BaMg4Au4 (space group P42/nmc) / r2SCAN meta-GGA / nearest neighbours (Mg–Au) 2.72 Å / nearest neighbours (Ba–Au) 3.49 Å
CuGe2La2Pd (space group P-6m2) / r2SCAN meta-GGA (remark: metallic, and in good metals electrons carry most of the heat) / electronic thermal conductivity by Wiedemann Franz at 300 K 15 W/(m K) / bulk over shear modulus 2.23 / longitudinal sound speed 4.38 km/s / transverse sound speed 2.32 km/s / mean sound speed 2.59 km/s / Debye temperature 272 K / minimum lattice thermal conductivity 0.63 W/(m K)
Li2NpO4 (space group Pnma) / r2SCAN meta-GGA / energy above hull 0.0 meV/atom / cohesive energy 5.48 eV/atom / density 6.54 g/cm³ / formation energy with spin-orbit coupling -2.815 eV/atom; vs experiment: Li2NpO4 (phase not stated): formation enthalpy -1828.2 kJ/mol (298.15 K)
V6GaSi (space group Pm-3) / r2SCAN meta-GGA / reflectance (450 nm) 57 % / reflectance (550 nm) 60 % / reflectance (633 nm) 60 % / reflectance (650 nm) 60 %